Computed values

Calculations on a surface W atom (bonded to 2 O and 10 W, and to S of the adsorbate; 1.1 Å below the adsorbate-free surface's top heavy atom) beside reacted EtSH (split into C2H5S (on W) and H (on W)) on W(110), with half a layer of O in threefold hollows (2×1) (coverage 0.88 per nm²) with PBEsol ΔSCF on r2SCAN+rVV10 geometries (remark: its lab check passed, but had no case like this; other products may be lower) yield a BE(W 4f7/2) relative to the Fermi edge with single-line experimental calibration of 31.83 eV and a XPS chemical shift of W 4f7/2 from the substrate component of 0.44 eV.